r2SCAN+rVV10 run on wurtzite AlN with Li on 8.33% of the cation sites and Ta on 8.33% of the cation sites, stress-free, one quasi-random Al40Li4Ta4N48 cell finished: average QTAIM atomic charge of Li = 0.88 e